Calculations on Ge9 N10 O3 (#173) with r²SCAN yield a κph,a (300 K, r2SCAN BTE) of 15.76 W/mK, a r2SCAN lattice thermal conductivity κL in the b direction at 300 K from the phonon Boltzmann equation of 15.76 W/mK, a κL along c at 300 K (r2SCAN-BTE) of 42.93 W/mK, a phonon MFP at 50% of cumulative κL at 300 K from the Boltzmann transport equation with r2SCAN of 221.4 nm, a direction-averaged phonon thermal conductivity of the isotopically pure crystal at 300 K from the Boltzmann transport equation with r2SCAN of 26.29 W/mK and a fractional four-phonon contribution to the inverse lifetime of heat-carrying phonons at 300 K from Boltzmann transport theory at the r2SCAN level of 5.0 %. With r²SCAN, we obtain for Al1 Cu1 Hg2 S4 (#82) a κph,a (300 K, r2SCAN BTE) of 0.91 W/mK, a r2SCAN lattice thermal conductivity κL in the b direction at 300 K from the phonon Boltzmann equation of 0.91 W/mK, a κL along c at 300 K (r2SCAN-BTE) of 0.83 W/mK, a phonon MFP at 50% of cumulative κL at 300 K from the Boltzmann transport equation with r2SCAN of 35.4 nm, a direction-averaged phonon thermal conductivity of the isotopically pure crystal at 300 K from the Boltzmann transport equation with r2SCAN of 0.88 W/mK and a fractional four-phonon contribution to the inverse lifetime of heat-carrying phonons at 300 K from Boltzmann transport theory at the r2SCAN level of 38.8 %. Calculations on Bi1 Er1 O4 (#13) with r²SCAN yield a κph,a (300 K, r2SCAN BTE) of 3.31 W/mK, a r2SCAN lattice thermal conductivity κL in the b direction at 300 K from the phonon Boltzmann equation of 2.41 W/mK, a κL along c at 300 K (r2SCAN-BTE) of 2.95 W/mK, a phonon MFP at 50% of cumulative κL at 300 K from the Boltzmann transport equation with r2SCAN of 7.5 nm, a direction-averaged phonon thermal conductivity of the isotopically pure crystal at 300 K from the Boltzmann transport equation with r2SCAN of 2.90 W/mK and a fractional four-phonon contribution to the inverse lifetime of heat-carrying phonons at 300 K from Boltzmann transport theory at the r2SCAN level of 10.3 %. Calculations on Au1 B2 Be4 Cu9 S20 Si4 (#82) with r²SCAN yield a κph,a (300 K, r2SCAN BTE) of 1.26 W/mK, a r2SCAN lattice thermal conductivity κL in the b direction at 300 K from the phonon Boltzmann equation of 1.26 W/mK, a κL along c at 300 K (r2SCAN-BTE) of 1.14 W/mK, a phonon MFP at 50% of cumulative κL at 300 K from the Boltzmann transport equation with r2SCAN of 19.9 nm, a direction-averaged phonon thermal conductivity of the isotopically pure crystal at 300 K from the Boltzmann transport equation with r2SCAN of 1.23 W/mK and a fractional four-phonon contribution to the inverse lifetime of heat-carrying phonons at 300 K from Boltzmann transport theory at the r2SCAN level of 7.7 %. Calculations on O4 Sn1 Zr1 (#7) with r²SCAN yield a κph,a (300 K, r2SCAN BTE) of 8.60 W/mK, a r2SCAN lattice thermal conductivity κL in the b direction at 300 K from the phonon Boltzmann equation of 8.94 W/mK, a κL along c at 300 K (r2SCAN-BTE) of 6.24 W/mK, a phonon MFP at 50% of cumulative κL at 300 K from the Boltzmann transport equation with r2SCAN of 38.8 nm, a direction-averaged phonon thermal conductivity of the isotopically pure crystal at 300 K from the Boltzmann transport equation with r2SCAN of 8.00 W/mK and a fractional four-phonon contribution to the inverse lifetime of heat-carrying phonons at 300 K from Boltzmann transport theory at the r2SCAN level of 3.4 %. Calculations on O6 Pt2 Ti1 (#162) with r2SCAN+rVV10 yield a κph,a (300 K, r2SCAN BTE) of 17.20 W/mK, a r2SCAN lattice thermal conductivity κL in the b direction at 300 K from the phonon Boltzmann equation of 17.20 W/mK, a κL along c at 300 K (r2SCAN-BTE) of 3.60 W/mK, a phonon MFP at 50% of cumulative κL at 300 K from the Boltzmann transport equation with r2SCAN of 42.6 nm, a direction-averaged phonon thermal conductivity of the isotopically pure crystal at 300 K from the Boltzmann transport equation with r2SCAN of 12.70 W/mK and a r2SCAN phonon thermal conductivity κph in the direction of best heat conduction at 300 K of 17.20 W/mK. Calculations on ordered MgSe₀.₅S₀.₅ (#115) with r²SCAN yield a κph,a (300 K, r2SCAN BTE) of 22.08 W/mK, a r2SCAN lattice thermal conductivity κL in the b direction at 300 K from the phonon Boltzmann equation of 22.08 W/mK, a κL along c at 300 K (r2SCAN-BTE) of 17.15 W/mK, a phonon MFP at 50% of cumulative κL at 300 K from the Boltzmann transport equation with r2SCAN of 100.9 nm, a direction-averaged phonon thermal conductivity of the isotopically pure crystal at 300 K from the Boltzmann transport equation with r2SCAN of 21.88 W/mK and a fractional four-phonon contribution to the inverse lifetime of heat-carrying phonons at 300 K from Boltzmann transport theory at the r2SCAN level of 10.3 %. With r²SCAN, we obtain for Ag1 Li1 Lu2 Mg8 S12 (#1) a κph,a (300 K, r2SCAN BTE) of 1.43 W/mK, a r2SCAN lattice thermal conductivity κL in the b direction at 300 K from the phonon Boltzmann equation of 1.34 W/mK, a κL along c at 300 K (r2SCAN-BTE) of 1.42 W/mK, a phonon MFP at 50% of cumulative κL at 300 K from the Boltzmann transport equation with r2SCAN of 19.2 nm, a direction-averaged phonon thermal conductivity of the isotopically pure crystal at 300 K from the Boltzmann transport equation with r2SCAN of 1.39 W/mK and a fractional four-phonon contribution to the inverse lifetime of heat-carrying phonons at 300 K from Boltzmann transport theory at the r2SCAN level of 16.0 %. Calculations on Cd3 Cl8 Li2 (#12) with r²SCAN yield a κph,a (300 K, r2SCAN BTE) of 1.10 W/mK, a r2SCAN lattice thermal conductivity κL in the b direction at 300 K from the phonon Boltzmann equation of 1.71 W/mK, a κL along c at 300 K (r2SCAN-BTE) of 1.78 W/mK, a phonon MFP at 50% of cumulative κL at 300 K from the Boltzmann transport equation with r2SCAN of 32.3 nm, a direction-averaged phonon thermal conductivity of the isotopically pure crystal at 300 K from the Boltzmann transport equation with r2SCAN of 1.52 W/mK and a fractional four-phonon contribution to the inverse lifetime of heat-carrying phonons at 300 K from Boltzmann transport theory at the r2SCAN level of 14.0 %. With r2SCAN+rVV10, we obtain for Ge1 Hf1 Te4 (#36) a κph,a (300 K, r2SCAN BTE) of 6.38 W/mK, a r2SCAN lattice thermal conductivity κL in the b direction at 300 K from the phonon Boltzmann equation of 0.96 W/mK, a κL along c at 300 K (r2SCAN-BTE) of 2.50 W/mK, a phonon MFP at 50% of cumulative κL at 300 K from the Boltzmann transport equation with r2SCAN of 44.6 nm, a direction-averaged phonon thermal conductivity of the isotopically pure crystal at 300 K from the Boltzmann transport equation with r2SCAN of 3.33 W/mK and a fractional four-phonon contribution to the inverse lifetime of heat-carrying phonons at 300 K from Boltzmann transport theory at the r2SCAN level of 4.2 %. With r2SCAN+rVV10, we obtain for ordered Mg₀.₂Cd₀.₈S (#82) a κph,a (300 K, r2SCAN BTE) of 7.32 W/mK, a r2SCAN lattice thermal conductivity κL in the b direction at 300 K from the phonon Boltzmann equation of 7.32 W/mK, a κL along c at 300 K (r2SCAN-BTE) of 5.81 W/mK, a phonon MFP at 50% of cumulative κL at 300 K from the Boltzmann transport equation with r2SCAN of 188.5 nm, a direction-averaged phonon thermal conductivity of the isotopically pure crystal at 300 K from the Boltzmann transport equation with r2SCAN of 6.95 W/mK and a 4-phonon to total scattering rate ratio τ_4ph⁻¹/τ_tot⁻¹ for heat-carrying modes at 300 K (r2SCAN with dispersion correction) of 22 %. As measured, CdSnP2 (I-42d) has a thermal conductivity of 14 W/(m K) (chalcopyrite, 300 K). With r2SCAN+rVV10, we obtain for chalcopyrite CdSnP2 (I-42d) a κph,a (300 K, r2SCAN BTE) of 16.57 W/mK, a r2SCAN lattice thermal conductivity κL in the b direction at 300 K from the phonon Boltzmann equation of 16.57 W/mK, a κL along c at 300 K (r2SCAN-BTE) of 16.92 W/mK, a phonon MFP at 50% of cumulative κL at 300 K from the Boltzmann transport equation with r2SCAN of 312.0 nm, a direction-averaged phonon thermal conductivity of the isotopically pure crystal at 300 K from the Boltzmann transport equation with r2SCAN of 17.44 W/mK and a fractional four-phonon contribution to the inverse lifetime of heat-carrying phonons at 300 K from Boltzmann transport theory at the r2SCAN level of 19.0 %. Calculations on Lu2 O4 Sr1 (#63) with r²SCAN yield a κph,a (300 K, r2SCAN BTE) of 12.42 W/mK, a r2SCAN lattice thermal conductivity κL in the b direction at 300 K from the phonon Boltzmann equation of 7.98 W/mK, a κL along c at 300 K (r2SCAN-BTE) of 6.34 W/mK, a phonon MFP at 50% of cumulative κL at 300 K from the Boltzmann transport equation with r2SCAN of 27.5 nm, a direction-averaged phonon thermal conductivity of the isotopically pure crystal at 300 K from the Boltzmann transport equation with r2SCAN of 8.93 W/mK and a fractional four-phonon contribution to the inverse lifetime of heat-carrying phonons at 300 K from Boltzmann transport theory at the r2SCAN level of 7.4 %. Calculations on Li2MgCrRe2B6P12 (Cmc21) with r²SCAN yield a κph,a (300 K, r2SCAN BTE) of 10.39 W/mK, a r2SCAN lattice thermal conductivity κL in the b direction at 300 K from the phonon Boltzmann equation of 9.99 W/mK, a κL along c at 300 K (r2SCAN-BTE) of 1.76 W/mK, a phonon MFP at 50% of cumulative κL at 300 K from the Boltzmann transport equation with r2SCAN of 39.7 nm, a direction-averaged phonon thermal conductivity of the isotopically pure crystal at 300 K from the Boltzmann transport equation with r2SCAN of 7.67 W/mK and a fractional four-phonon contribution to the inverse lifetime of heat-carrying phonons at 300 K from Boltzmann transport theory at the r2SCAN level of 7.6 %. Calculations on Cs1 Ga1 P2 (#67) with r²SCAN yield a κph,a (300 K, r2SCAN BTE) of 2.17 W/mK, a r2SCAN lattice thermal conductivity κL in the b direction at 300 K from the phonon Boltzmann equation of 2.41 W/mK, a κL along c at 300 K (r2SCAN-BTE) of 0.76 W/mK, a phonon MFP at 50% of cumulative κL at 300 K from the Boltzmann transport equation with r2SCAN of 12.6 nm, a direction-averaged phonon thermal conductivity of the isotopically pure crystal at 300 K from the Boltzmann transport equation with r2SCAN of 1.78 W/mK and a fractional four-phonon contribution to the inverse lifetime of heat-carrying phonons at 300 K from Boltzmann transport theory at the r2SCAN level of 11.6 %. Calculations on Ca5 O24 Pb3 Zr8 (#146) with r²SCAN yield a κph,a (300 K, r2SCAN BTE) of 2.24 W/mK, a r2SCAN lattice thermal conductivity κL in the b direction at 300 K from the phonon Boltzmann equation of 2.24 W/mK, a κL along c at 300 K (r2SCAN-BTE) of 1.86 W/mK, a phonon MFP at 50% of cumulative κL at 300 K from the Boltzmann transport equation with r2SCAN of 60.6 nm, a direction-averaged phonon thermal conductivity of the isotopically pure crystal at 300 K from the Boltzmann transport equation with r2SCAN of 2.12 W/mK and a fractional four-phonon contribution to the inverse lifetime of heat-carrying phonons at 300 K from Boltzmann transport theory at the r2SCAN level of 13.7 %.